Q: What does PBEsol give for Sc₂CuAl₃ (R3̄m)?
A: The volume is 16.8 Å³/atom.

Task: estimate the r²SCAN result for the (111) Ba₄Ag₄Ge₂Te₉ surface (Pbam) (remark: perhaps lowered by a distortion).
Answer: surface energy 0.37 J/m2

Q: What does DD-r²SCANH with spin-orbit coupling give for NaBa₃NbO₆ (R3̄c)?
A: The computed band gap is 5.65 eV.

Task: estimate the r²SCAN result for the (20-1) surface of InAlTe3 (Cc).
Answer: surface energy 0.37 J/m2

Task: estimate the HSE06 result for GePN₃ (P2₁).
Answer: volume 12.0 Å³/atom

Q: What does r²SCAN give for Mn12Ge5 (I4/m)?
A: The volume is 15.7 Å³/atom.

Q: What does r²SCAN give for BaCuSi (P6₃/mmc)?
A: The volume is 25.1 Å³/atom.

Task: estimate the r²SCAN result for BaCu2Te2 (Pnma).
Answer: formation energy -0.86 eV/atom